DFT results

With WC, we obtain for intermetallic MnFePd6 in P4/mmm (lattice fixed to that of MnFeNi6) an electronic density of states near the Fermi level (within about 0.2 eV) of 0.749 states/eV per atom, a spin polarization near the Fermi level of -5.18 % and a maximum local spin moment of 3.185 μB.
With r2SCAN, we obtain for Hg1 I1 Te2 in Pmma an electronic density of states near the Fermi level (within about 0.2 eV) of 0.400 states/eV per atom.
With optB88-vdW, we obtain for cubic perovskite SrRuO3 an electronic density of states near the Fermi level (within about 0.2 eV) of 0.548 states/eV per atom, a spin polarization near the Fermi level of 3.04 % and a maximum local spin moment of 1.072 μB. In experiments on SrRuO3 (perovskite, Pnma), the ordered moment is 1.4 μB (for Ru, neutron diffraction).
Calculations on tantalum ruthenium nitride (TaRuN2) in P6_3/mmc (lattice fixed to that of MoRuN2) with PBEsol yield an electronic density of states near the Fermi level (within about 0.2 eV) of 0.715 states/eV per atom.
Calculations on BaPbFeBiO6 in F-43m with rVV10+U (remark: doubtful) yield an electronic density of states near the Fermi level (within about 0.2 eV) of 0.199 states/eV per atom and a spin polarization near the Fermi level of 29.27 %.
With PBE, we obtain for Co3 Ge1 Pd1 Si3 in Pm an electronic density of states near the Fermi level (within about 0.2 eV) of 0.345 states/eV per atom.
Calculations on NaSr2CBr in P4mm (-0.75% uniaxial strain along [100]) with PBE yield an electronic density of states near the Fermi level (within about 0.2 eV) of 0.312 states/eV per atom, a strain energy per atom of 0.075 meV atom⁻¹ and a uniaxial tensile stress (negative in compression) of -0.085 GPa.
With LDA, we obtain for lead cadmium sulfide (PbCdS2) in P4/mmm (lattice fixed to that of SnCdS2) an electronic density of states near the Fermi level (within about 0.2 eV) of 0.156 states/eV per atom and a mean Fermi speed of 7.073 10⁵ m/s.
Calculations on intermetallic AuAgCd2 in Fm-3m with SCAN yield an electronic density of states near the Fermi level (within about 0.2 eV) of 0.239 states/eV per atom and a mean Fermi speed of 14.89 10⁵ m/s.
With LDA, we obtain for AlB2-type ZrB2 an electronic density of states near the Fermi level (within about 0.2 eV) of 0.102 states/eV per atom.
Calculations on rock-salt NbC (-2.4% biaxial strain in (001), no Poisson relaxation) with PBEsol yield an electronic density of states near the Fermi level (within about 0.2 eV) of 0.340 states/eV per atom, a mean Fermi speed of 8.503 10⁵ m/s, a strain energy per atom of 37.52 meV atom⁻¹ and an average in-plane normal stress (+ tensile, − compressive) of -23.54 GPa.
Calculations on cubic LaH2 with optB88-vdW yield an electronic density of states near the Fermi level (within about 0.2 eV) of 0.296 states/eV per atom, a mean Fermi speed of 5.442 10⁵ m/s, a VRH shear modulus G of 34.78 GPa, an E_Hill of 89.53 GPa, an elastic stiffness c11 of 97.71 GPa and an elastic stiffness c12 of 56.35 GPa.
With r²SCAN+D3(BJ), we obtain for NbH5 in I4/m an electronic density of states near the Fermi level (within about 0.2 eV) of 0.289 states/eV per atom.
Calculations on HfZrN2 in P-6m2 (+0.8% uniaxial strain along [1-100]) with PBEsol yield an electronic density of states near the Fermi level (within about 0.2 eV) of 0.256 states/eV per atom, a strain energy per atom of 1.024 meV atom⁻¹ and a uniaxial tensile stress (negative in compression) of 3.710 GPa.
With PBEsol, we obtain for zirconium titanium sulfide (Zr2TiS6) in P-3m1 an electronic density of states near the Fermi level (within about 0.2 eV) of 0.366 states/eV per atom.
With WC, we obtain for HfTi2Si2 in I4/mmm (on the lattice of HfNi2Si2) an electronic density of states near the Fermi level (within about 0.2 eV) of 0.629 states/eV per atom.
With WC, we obtain for Heusler Co2VSi an electronic density of states near the Fermi level (within about 0.2 eV) of 0.988 states/eV per atom, a mean Fermi speed of 1.981 10⁵ m/s, a spin polarization near the Fermi level of 22.96 % and a maximum local spin moment of 0.953 μB.
With PBEsol, we obtain for bismuth ruthenium titanium oxide (BiRuTi2O6) in R3 an electronic density of states near the Fermi level (within about 0.2 eV) of 0.350 states/eV per atom.
Calculations on intermetallic AuCuPtSn in F-43m with rev-vdW-DF2 yield an electronic density of states near the Fermi level (within about 0.2 eV) of 0.429 states/eV per atom and a mean Fermi speed of 8.352 10⁵ m/s.
With PBEsol, we obtain for hafnium tantalum carbide (HfTa4C5) in R-3m (+1% biaxial strain in (0001), no Poisson relaxation) an electronic density of states near the Fermi level (within about 0.2 eV) of 0.273 states/eV per atom, a strain energy per atom of 5.237 meV atom⁻¹ and an average in-plane normal stress (+ tensile, − compressive) of 7.372 GPa.
Calculations on an atomically thin sheet of Hf2 S3 Se5 V2 (lattice fixed to that of Hf2Sn2S3Se5) with LDA yield an electronic density of states near the Fermi level (within about 0.2 eV) of 0.600 states/eV per atom, a spin polarization near the Fermi level of 97.39 % and a maximum local spin moment of 1.276 μB.
With SCAN, we obtain for zirconium titanium nitride (ZrTi4N5) in I4/m an electronic density of states near the Fermi level (within about 0.2 eV) of 0.413 states/eV per atom.
Calculations on manganese niobium silicide (MnNbSi2) in P2_1 with PBEsol yield an electronic density of states near the Fermi level (within about 0.2 eV) of 0.664 states/eV per atom, a spin polarization near the Fermi level of 0.49 % and a maximum local spin moment of 1.078 μB.
Calculations on Zr in Ibam with PBE yield an electronic density of states near the Fermi level (within about 0.2 eV) of 1.096 states/eV per atom and an energy relative to bcc of -66.67 meV atom⁻¹.
With optB88-vdW, we obtain for Au1 F1 Lu1 P1 in R3m an electronic density of states near the Fermi level (within about 0.2 eV) of 0.288 states/eV per atom and a mean Fermi speed of 3.308 10⁵ m/s.
Calculations on an atomically thin sheet of niobium sulfide (NbS2) (uniaxially strained in-plane by +3%, normal to a shortest lattice vector) with rSCAN yield an electronic density of states near the Fermi level (within about 0.2 eV) of 0.896 states/eV per atom.
Calculations on sodium neodymium zirconium oxide (NaNdZr2O6) in Fm-3m with PBE yield an electronic density of states near the Fermi level (within about 0.2 eV) of 0.847 states/eV per atom, a spin polarization near the Fermi level of 88.74 % and a maximum local spin moment of 2.997 μB.
With r2SCAN, we obtain for intermetallic AlW3Mo4 in P2 (+1.2% [010]/[100] shear strain) an electronic density of states near the Fermi level (within about 0.2 eV) of 0.512 states/eV per atom, a strain energy per atom of 0.787 meV atom⁻¹ and a shear stress of 1.343 GPa.
With PBEsol+D3(BJ), we obtain for Ge7 Sn1 in Amm2 (remark: doubtful) an electronic density of states near the Fermi level (within about 0.2 eV) of 0.037 states/eV per atom.
With MS2, we obtain for intermetallic Au3Ag2Cu2In2 in P3m1 an electronic density of states near the Fermi level (within about 0.2 eV) of 0.269 states/eV per atom.
Calculations on Sr2ZrMoO6 in P4/mmm with PBEsol yield an electronic density of states near the Fermi level (within about 0.2 eV) of 0.272 states/eV per atom.
Calculations on HgBaBi in P-6m2 with LDA yield an electronic density of states near the Fermi level (within about 0.2 eV) of 0.879 states/eV per atom and a mean Fermi speed of 3.631 10⁵ m/s.